Computed values

WAl3N4 in P-6m2 by MS2 => mean atomic volume 8.9 Å³ per atom
HfWO4 in P21/c, No. 14 by PET-MAD-S 1.6 (machine-learned potential) => frequency of the lowest Γ-point optical mode (negative values denote imaginary frequencies) -73.74 1/cm
TiHfSr2O6 in I4/m, No. 87, (001) in-plane biaxial strain of -1.5%, no out-of-plane cell relaxation by DFT-PBEsol (remark: doubtful) => direction-averaged hole mass m_h (harmonic mean) 1.910 m_0
LuAlO3 in R32, on the lattice of GaAlO3 by DFT-r2SCAN => theoretical bandgap 6.20 eV